- rhombohedral lanthanum aluminum oxide [R-3c, rhombohedral], Ni atom occupying an Al lattice site (Ni_Al), 12.5% Ni doping: vdW-DF2 net magnetic moment of the simulation cell (spin only) 0.999 Bohr magnetons, maximum local spin moment 0.782 Bohr magnetons
- SnVBaF6 [P1, triclinic], neutral Sn self-interstitial (Sn_i), simulation box of 27 atoms: vdW-DF2 net magnetic moment of the simulation cell (spin only) 8.998 Bohr magnetons, maximum local spin moment 2.455 Bohr magnetons
- Al7P4As3 [Cm, monoclinic], neutral Al vacancy (V_Al) (site 4 of 7), simulation box of 42 atoms: DFT (LDA) (remark: doubtful: the moment doesn't fit the electron count, so bands are partly filled on this k-mesh) net magnetic moment of the simulation cell (spin only) 2.538 Bohr magnetons, maximum local spin moment 0.531 Bohr magnetons
- MgH6Cu3O6Cl2 [P-3m1], neutral O vacancy, 36-atom cell: N12 net magnetic moment of the simulation cell (spin only) 4 Bohr magnetons, maximum local spin moment 0.579 Bohr magnetons